Calculated properties

Within r2SCAN meta-GGA, GdBi2O4At in P4/mmm, #123 is found to have a quadrupole coupling size (Bi) of 196 MHz, a highest NQR line (Bi) of 32.7 MHz, a field gradient Vzz (O) of 6.91 ×10²¹ V/m², a field gradient's asymmetry (O) of 0.77, a quadrupole coupling size (O) of 4.28 MHz and a highest NQR line (O) of 1.17 MHz.
TlAg2AlF6 in R-3, #148 was studied in r2SCAN meta-GGA, where its quadrupole coupling size (Al) equals 0.266 MHz, its highest NQR line (Al) equals 0.080 MHz, its field gradient Vzz (F) equals 6.19 ×10²¹ V/m² and its field gradient's asymmetry (F) equals 0.43.
Within r2SCAN+rVV10, CsNaSeCl6 in P312 is found to have a quadrupole coupling size (Na) of 1.00 MHz, a highest NQR line (Na) of 0.500 MHz, a field gradient Vzz (Se) of 0.23 ×10²¹ V/m², a field gradient's asymmetry (Se) of 0.00, a field gradient Vzz (Cl) of 22.2 ×10²¹ V/m² and a field gradient's asymmetry (Cl) of 0.09.
LaCuS2 in Pnma, #62 was studied in r2SCAN meta-GGA, where its quadrupole coupling size (Cu) equals 15.4 MHz and its highest NQR line (Cu) equals 7.68 MHz.
BaPd4Si4 in I4/m was studied in r2SCAN meta-GGA, where its quadrupole coupling size (Pd) equals 119 MHz, its highest NQR line (Pd) equals 35.5 MHz, its field gradient Vzz (Si) equals -1.86 ×10²¹ V/m² and its field gradient's asymmetry (Si) equals 0.96.
Within r2SCAN meta-GGA, TiNbPd4 in Pmmm, #47 is found to have a quadrupole coupling size (Nb) of 28.4 MHz and a highest NQR line (Nb) of 4.63 MHz.
Ti2TaAl3 in Cmmm, #65 was studied in r2SCAN meta-GGA, where its quadrupole coupling size (Ta) equals 928 MHz and its highest NQR line (Ta) equals 199 MHz.
SrCa2MoN4 in Pbca was studied in r2SCAN meta-GGA, where its quadrupole coupling size (Mo) equals 1.14 MHz and its highest NQR line (Mo) equals 0.302 MHz.